{"compound": "AuAlS2(1 1 0) slab", "space_group": "P2/c", "system": "15.7 Å film", "method": "HISS", "remark": "doubtful: it includes the strain energy of another functional's geometry", "surface energy [J/m²]": 0.65}
{"compound": "HfTi3Zn4", "space_group": "P4/mmm", "system": "neutral Hf-on-Ti antisite (site 1 of 2), 32-atom cell, from the pure elements", "method": "PBEsol", "formation energy [eV]": 0.05}
{"compound": "Sn3GeSi2", "space_group": "Cm", "system": "arsenic incorporated on the tin sublattice (As_Sn) (site 2 of 6), 1 in 18", "method": "optB86b-vdW", "remark": "doubtful: it includes the strain energy of another functional's geometry", "energy of substitution [eV]": 0.30}
{"compound": "VO2", "space_group": "I4/m", "system": "(100) surface, 15.0 Å film", "method": "HSE06", "VBM depth below vacuum [eV]": 6.55}
{"compound": "Ti2ZrMoSeS7", "space_group": "Cm", "method": "r2SCAN+rVV10", "volume per atom [A^3/atom]": 20.4}
{"compound": "Ag2CrBr6", "space_group": "R-3", "system": "sheet, 1 layer", "method": "PBEsol+DMFT", "largest screened d-shell local moment in the paramagnetic phase [μ_B]": 3.215, "max. d-shell μ_inst [μ_B]": 3.411}
{"compound": "AgHgSI(0 1 0) slab", "space_group": "P2_12_12_1", "system": "7.6 Å film", "method": "r2SCAN", "VBM depth below vacuum [eV]": 6.06}
{"compound": "Ba2Mg6Sn3", "space_group": "P-62m", "method": "SevenNet-l3i5 (machine-learned potential)", "remark": "without LO-TO splitting", "highest Γ-point phonon frequency [cm-1]": 232}